First-principles data

Calculations on Ba2Gd3Al9 (space group R3m) with PBE+U yield a volume of 23.9 Å³ per atom.
Calculations on YScAl2N4 (space group Pmm2) (-2.25% biaxial strain in the (100) plane) with PBE yield a longest distance from Al to its first shell of neighbours of 2.251 Å and a strain normal to the (100) plane of 0.985 %.